Calculated properties

compound; space group; system; functional; remark; net magnetic moment [μB/atom]
Co-Pd compound CoPd2; #71; (001) surface plane, d_slab = 8.1 Å; BLYP; -; 0.91
CoNi3; P-6m2; (11-20) surface, 3.7 Å film; DFT-PBEsol; -; 1.03
Mg-Mn-Pd compound Mg4MnPd5; #123; (110) surface plane, d_slab = 8.5 Å; HSE12s; not the ground state; 0.49
Zr-Ta-Fe compound ZrTa2Fe3; #123; (110) surface plane, d_slab = 8.6 Å; DFT-r2SCAN; -; 0.46
Ti2Au3; P4/nmm; -; DFT-HSE06; -; 0.13
HfVO4; C2/m; (100) surface, 18.1 Å film; TASK; -; 0.17
Pd-Ni compound PdNi4; -; (100) thin film, ~7 Å thick ({211} of the parent cubic lattice); DFT-r2SCAN; -; 0.70
(100)-oriented Br2Cl4OsRb2 surface; #139; d_slab = 10.7 Å; DFT-PBEsol; -; 0.22
Pd-Ni compound PdNi5; #187; (11-20) surface plane, d_slab = 7.6 Å; HISS; -; 0.79
KMnF3; P21/m; (001) surface, 8.8 Å film; LDA+U; not the ground state; 1.00
Mn-Fe-Co compound MnFe3Co3; #160; (11-20) surface plane, d_slab = 3.7 Å; DFT-PBEsol; doubtful; 2.05
Mn-Fe-Al compound Mn2Fe5Al; #139; -; DFT-HSE06; doubtful: the run may have ended in a false, metastable or unconverged electronic or spin state; 2.14
(11-20)-oriented MnO6PbTe surface; #149; d_slab = 10.2 Å; HLE16; not the ground state; 0.33
Sc3Mn2PdGe3; Amm2; (010) surface, 5.6 Å film; DFT-r2SCAN; not the ground state; 1.03
Mn2B; I4/mcm; (101) surface, 4.7 Å film; DFT-PBEsol; doubtful; 1.00
Nb2Cu; -; (001) film, about 9 Å thick, with V for the outermost Nb; DFT-PBEsol; -; 0.49
MnFe8; I4/mmm; -; SOGGA; -; 1.97
Co-Pd compound Co6Pd; #139; (100) surface plane, d_slab = 5.1 Å; DFT-PBEsol; -; 1.58
Cr2CuAgSbS6; C2; -; PBEsol+SOC; -; 0.45
Hf-Mo-Fe compound Hf5MoFe4; #123; (110) surface plane, d_slab = 6.6 Å; DFT-HSE06; -; 0.72
(10-11)-oriented Eu2O2S surface; #164; d_slab = 5.9 Å; DFT-r2SCAN; -; 2.40
Ti-Mn-Rh compound TiMnRh2; #123; -; DFT-PBEsol; -; 1.21
Sc-Fe-Co compound Sc4FeCo3; -; (100) thin film, ~9 Å thick ({110} of the parent cubic lattice); DFT-PBEsol; doubtful; 0.18
Ir-Co compound Ir4Co5; #139; (100) surface plane, d_slab = 7.7 Å; DFT (LDA); -; 0.94